{"compound": "amorphous In-Ga-Zn-O (In:Ga:Zn = 2:1:3)", "system": "O atom (bonded to 1 In, 2 Ga and 1 Zn; 2.74 Å from the defect) at an O vacancy (charge +2; the missing O was bonded to 2 In and 1 Zn; nearest metals Zn at 2.1 Å, In at 2.2 Å, In at 2.3 Å, In at 3.3 Å and Zn at 3.5 Å)", "method": "HSE06 on r2SCAN geometries", "remark": "such values missed their lab check; a learned potential made the glass", "electric quadrupole coupling constant C_Q of the O-17 nucleus [MHz]": 3.58}